When monoclinic C1 N1 Ta1 W1 (Pm) (+4.5% biaxial strain parallel to (001), zero out-of-plane strain) is calculated with SevenNet-0 (machine-learned potential), the strain energy is 61.95 meV per atom and the ⟨σ∥⟩ (tension positive) is 17.16 GPa.